Calculated properties

SnAl$_{3}$IrY$_{3}$Ge [#143], neutral $\mathrm{Ge_{Al}}$, 27-atom cell, from the pure elements by r2SCAN meta-GGA → defect formation enthalpy ΔH$_{f}$ 0.9 eV